Simulation summary

Ca16Hf15PoO48 (space group P-1) by PBE0 => magnetic moment 0.0 μ_B/atom
Ti$_{20}$KO$_8$N$_{16}$ (space group P$\bar{3}$m1) by r2SCAN => magnetic moment 0.0 μ_B/atom